DFT results

At the DFT (r2SCAN) level, an O atom (bonded to 1 In, 1 Ga and 2 Zn; to 1 In, 1 Ga and 1 Zn without the defect; 3.09 Å from the defect) at interstitial H (charge -1; as H on metal; nearest metals Ga at 1.6 Å, In at 2.6 Å, Zn at 2.7 Å, In at 3.4 Å and Ga at 3.6 Å) in a-InGaZnO4 at a low density of 4.75 g/cm³ (remark: such values missed their lab check; a learned potential made the glass; usually not the lowest form at this charge) shows a ¹⁷O quadrupole coupling constant (C_Q) of 2.87 MHz and a quadrupolar asymmetry parameter η_Q of 0.29.